Simulation summary

Crystal, Symmetry, System, Functional, Remark, Electron band mass [m₀]
Ga6Al2Se5S3, "P3m1, #156", -, rev-vdW-DF2, -, 0.64
KFeAlH6, P312, on the lattice of KOsAlH6, DFT (LDA), -, 1.41
CaLaCuS3, "Cmcm, #63", -, DFT-r2SCAN, -, 0.91
KGaBr6, "P1, #1", -1% uniaxial strain along [001], DFT (LDA), "doubtful: the k-points may have missed a band edge, or a crossing of bands", 2.90
Sn5Ge3O8, P4mm, "+1.5% biaxial strain in the (001) plane, other dimensions held", rev-vdW-DF2, doubtful, 0.30
TlNiAlF6, P312, -, DFT-HSE06, -, 4.63
potassium tetrachloroaurate, "C2/c, #15", -, DFT (LDA), doubtful, 4.35
Zn2SnSiAs4, "I-4, #82", -, DFT-PBEsol, -, 0.04
SnSeO, "P3_1, #144", -, DFT (LDA), -, 0.27
KNiO6I, "P312, #149", "+2.4% uniaxial strain along [0001], other dimensions held", vdW-DF-C09, doubtful, 2.83
In2ZrI6, R-3, -, rev-vdW-DF2, -, 1.46
bismuth tungstate, "C2/m, #12", -, DFT-r2SCAN, -, 2.67
MgGeIn2Ga2O8, "Cm, #8", -, GAM, -, 1.11
carbon ditelluride, "Pbcn, #60", at 1 GPa, GLLB-SC, doubtful, 0.56
CClAs, I4mm, -, r2SCAN+D3(BJ), -, 1.06
LaYSiN2O2, "P3m1, #156", on the lattice of LaYCN2O2, DFT-r2SCAN, -, 0.44
Li9BiSb2, "Immm, #71", -1.5% biaxial strain in the (001) plane, mTASK, doubtful, 0.39
C28H24N2O4S4, P-1, at 1 GPa, r2SCAN+rVV10, -, 1.83
TiPdGe, "F-43m, #216", -, DFT-PBEsol, -, 1.12
Cs2InBr5, "P4/mmm, #123", -, DFT-r2SCAN, -, 0.53
C16H4F10N4, "P-1, #2", at 1 GPa, r2SCAN+rVV10, -, 2.62
Na3InCl6, "R3, #146", -, HLE17, -, 1.14
C10H22MnN4O16P4, "P-1, #2", at 7.5 GPa, r2SCAN+rVV10, doubtful, 7.85
In3GaAl2As6, "Cm, #8", -, TPSS, -, 0.04
CdZn2HgS4, "I-4, #82", on the lattice of CdZn2HgSe4, DFT-HSE06, -, 0.14
Cd6Mg2Se5Te3, "P3m1, #156", -, DFT-PBEsol, doubtful: the gap is so narrow that the bands may be inverted, 0.07
CdH2F4, "Fddd, #70", -, EV93, -, 0.53
barium zirconate, "I4/mcm, #140", +6.75% shear strain between [100] and [001], WC, -, 0.49
Cd3SnSi2O8, "C2/m, #12", -, PBEsol+U, -, 0.65
Li4HF3, "Pm-3m, #221", -, DFT-r2SCAN, doubtful: the differences between the cells may be largely numerical noise or rounding, 1.32
C7H6ClN3O4S2, "P1, #1", -, r2SCAN+D3(BJ), doubtful: the cell isn't fully relaxed, 4.32
Na2TlSbO4, "I-42m, #121", -, LAK, -, 0.87